Simulation summary

r²SCAN+rVV10 predicts that Cs4BrCl3 (Pm-3m) has a rigidity modulus of 6.1 GPa, a Young's modulus of 16.1 GPa, a lateral contraction ratio ν of 0.33, a mass per unit volume of 3.46 g/cm3, a hydrostatic bulk modulus of 15.4 GPa and a universal anisotropy of 6.4. r2SCAN gives nickel zinc antimonide (Ni5ZnSb) (P4/mmm) a rigidity modulus of 65.3 GPa, a Young's modulus of 173 GPa, a lateral contraction ratio ν of 0.32, a mass per unit volume of 8.84 g/cm3, a hydrostatic bulk modulus of 161 GPa and a universal anisotropy of 1.3. r²SCAN+rVV10 gives C3H7O2N (P-1) a rigidity modulus of 4.9 GPa, a Young's modulus of 12.8 GPa, a lateral contraction ratio ν of 0.31, a mass per unit volume of 1.31 g/cm3, a hydrostatic bulk modulus of 9.9 GPa and a universal anisotropy of 5.9. r2SCAN predicts that intermetallic Ta4NiRh (I422) has a rigidity modulus of 78.5 GPa, a Young's modulus of 212 GPa, a lateral contraction ratio ν of 0.35, a mass per unit volume of 15.1 g/cm3, a hydrostatic bulk modulus of 236 GPa and a universal anisotropy of 0.63. r2SCAN predicts that intermetallic La5CuGa4 (P4/mmm) has a rigidity modulus of 15.9 GPa, a Young's modulus of 43.5 GPa, a lateral contraction ratio ν of 0.37, a mass per unit volume of 6.54 g/cm3, a hydrostatic bulk modulus of 52.9 GPa and a universal anisotropy of 14. r2SCAN gives DyOs2Si2 (I4/mmm) a rigidity modulus of 92.0 GPa, a Young's modulus of 236 GPa, a lateral contraction ratio ν of 0.28, a mass per unit volume of 12 g/cm3, a hydrostatic bulk modulus of 180 GPa and a universal anisotropy of 0.16. r2SCAN gives intermetallic NdCo2Al8 (Pbam) a rigidity modulus of 76.9 GPa, a Young's modulus of 188 GPa, a lateral contraction ratio ν of 0.22, a mass per unit volume of 4.50 g/cm3, a hydrostatic bulk modulus of 112 GPa and a universal anisotropy of 0.10. r2SCAN predicts that intermetallic Y5RuRh4 (P4/mmm) has a rigidity modulus of 43.1 GPa, a Young's modulus of 115 GPa, a lateral contraction ratio ν of 0.34, a mass per unit volume of 8.01 g/cm3, a hydrostatic bulk modulus of 118 GPa and a universal anisotropy of 0.09.